Simulation summary

| crystal | case | functional | remark | change in work function on coating (the step in the vacuum level, with no band bending) [eV] |
|---|---|---|---|---|
| clean AlN(10-10) | ordered monolayer of the thiol C11H25NS (R-SH → RS* + H*, R = 11-aminoundecyl, H* on a surface anion), 1-molecule cell, 3.24 molecules/nm² | rev-vdW-DF2 | this kind of calculation missed its lab check; such changes were mostly too negative | -1.82 |